Formula  Case  Functional  Remark  Average Cl–Ti ICOHP of added Cl bonded to 1 Ti [eV]  ICOBI_avg (Cl–Ti) for added Cl with 1 Cl–Ti bonds
(101) surface of anatase TiO₂, initially clean, following adsorption of 5.2 HCl nm⁻²  1.16 nm² cell  r2SCAN+rVV10  from a provisional projection  -4.30  0.88